Simulation summary

| Compound | Space group | Functional | Cell volume per atom [Å³/atom] |
|---|---|---|---|
| BaPbHf2Se2S4 | Pmn2_1, orthorhombic | HSEsol | 24.2 |
| HfGeS3 | R3c, rhombohedral | r2SCAN+rVV10 | 21.7 |
| Pt6AsS11 | P2/m, monoclinic | r²SCAN | 21.7 |
| Tl2NbI5 | P4/mmm | r2SCAN+rVV10 | 42.5 |
| Ta3V3C | P4/mmm, tetragonal | r²SCAN | 14.4 |
| NdSbTe4 | P4/nmm, tetragonal | optB86b-vdW | 30.6 |
| Cs2NiSe16 | P4212 | r2SCAN+rVV10 | 30.6 |
| MgHgZn2S4 | I-42m, tetragonal | r²SCAN | 21.8 |